Computed values

With HSE06 ΔSCF on r2SCAN geometries, we obtain for a Ga atom (with a share of the trapped electrons; neighbours O at 1.88, 1.99, 2.09 and 2.11 Å; nearest metal Zn at 2.41 Å; 4.67 Å from the defect) at interstitial H (charge -1; as a hydroxyl; nearest metals Zn at 2.5 Å, Zn at 2.6 Å, In at 2.6 Å, In at 2.8 Å and Ga at 2.9 Å) in glassy InGaZnO4 (remark: not checked against measurements; a learned potential made the glass; metals trap two of the electrons, and in HSE06 such forms are almost never as stable as charge +1; includes a lasting rearrangement of the glass; without the cell's charged background, about 0.2 eV higher per unit of positive charge) a Ga 2p core-level shift (CLS) from the mean Ga binding energy in the pristine film of -0.67 eV.